DFT results

Zn3HgSe2Te2 in Pmm2, under biaxial strain of -1% in the (001) plane | HSE06@PBE | calculated band gap: 1.08 eV
cubic perovskite rubidium magnesium fluoride in Pm-3m | HSE06 | calculated band gap: 9.60 eV
Ga4Hg11P4Cl16 in C2/m, -2% uniaxial deformation along [001] | LDA | calculated band gap: 2.13 eV
RbPbI2Br in P4/mmm | r2SCAN | calculated band gap: 1.59 eV
CuPt-ordered Ga0.5Al0.5As in R3m, -3% uniaxial deformation along [0001] | PBE | calculated band gap: 0.49 eV
rock-salt cesium hydride in Fm-3m | HSE06@PBE | calculated band gap: 3.12 eV; vs lab value: band gap 4.4 eV (at zero pressure)
PbFCl-type SrFBr | GW (G₀W₀@PBE) | calculated band gap: 7.42 eV
ZnSnSSe, two-dimensional structure, uniaxial ΔL/L0 = -2% along the in-plane direction orthogonal to a shortest lattice vector | HSE06 | calculated band gap: 0.65 eV
B1 rubidium fluoride, under biaxial strain of -1% in the (110) plane | PBE+D4 | calculated band gap: 5.53 eV; vs lab value: unstrained RbF (Fm-3m): band gap 10.4 eV
AuKS in Cmcm | PBEsol0 | calculated band gap: 3.33 eV
HfZrO4 in P21/m, +1% biaxial strain in the (001) plane | PBEsol | calculated band gap: 4.20 eV
GeSi2N4 in P21/m | HSE06@PBE | calculated band gap: 5.22 eV